We ran r2SCAN+rVV10 on CF4 adsorbed on bare TiN(111), ending in Ti (coverage 1.08 per nm², intact) (remark: the slab's magnetism is unchecked; the slab's magnetism is probably much exaggerated) and found that its minimum non-bonding separation of adsorbate F from surface Ti is 3.56 Å and its largest Δr(C–F) upon adsorption is -0.003 Å.